{"formula": "triclinic C10H8Cl3NOS", "sg": "P-1", "xc": "r2SCAN+rVV10", "number of 2p electrons per nitrogen atom in filled states": 3.4, "band center ε_2p − E_VBM of occupied N states [eV]": -5.64, "number of 3p electrons per sulfur atom in filled states": 4.0, "band center ε_3p − E_VBM of occupied S states [eV]": -2.22, "number of 3p electrons per chlorine atom in filled states": 5.0, "band center ε_3p − E_VBM of occupied Cl states [eV]": -3.32}